Computed values

compound & symmetry & theory & remark & formation enthalpy [eV atom⁻¹] \\
\hline
Al₅NbRhRu₅ & I-4m2, #119 & r²SCAN & - & -0.82 \\
Na2Li2MoO4 & C2/m & optB88-vdW & doubtful: it includes the strain energy of another functional's geometry & -2.09 \\
LaAu2 & Cmmm & HSE & doubtful: it includes the strain energy of another functional's geometry & -0.81 \\
Hf₄InPd₅ & P4/mmm, #123 & r2SCAN+SOC & - & -0.63 \\
Nb₂SnTi & P4₂/mmc, #131 & AM05 & doubtful: it includes the strain energy of another functional's geometry & -0.25 \\
AlGeMn₆ & P-6m2, #187 & HSE & not the ground state & 0.00 \\
Cu₂PbS₂Se₂Zn & Fmm2, #42 & optB86b-vdW & doubtful: it includes the strain energy of another functional's geometry & -0.37 \\
Ge₂O₈SiTi & Pmmm, #47 & DFT-LDA & doubtful: it includes the strain energy of another functional's geometry & -2.64 \\